First-principles data

With r²SCAN, we obtain for Hf₆PtAl₂ [P6̄2m] a bulk modulus B0 of 130 GPa.
With r²SCAN, we obtain for Ca₂Pd₄GaAl₃ [P4̄m2] a bulk modulus B0 of 94 GPa.
Calculations on BaSrMnS₃ [Pnma] with r2SCAN+rVV10 yield a bulk modulus B0 of 51 GPa.
Calculations on Y₅ZrAs₆ [C2/m] with r²SCAN yield a bulk modulus B0 of 89 GPa.
With r²SCAN, we obtain for Ti₂CrPd [P4/mmm] a bulk modulus B0 of 150 GPa.
Calculations on K₃Gd(BH₄)₆ [P2₁/c] with r²SCAN yield a bulk modulus B0 of 14 GPa.
Calculations on Sc₄Pt₂ZnGa [R3̄m] with r²SCAN yield a bulk modulus B0 of 116 GPa.
Calculations on Pd₇Ga [Fm3̄m] with r²SCAN yield a bulk modulus B0 of 183 GPa.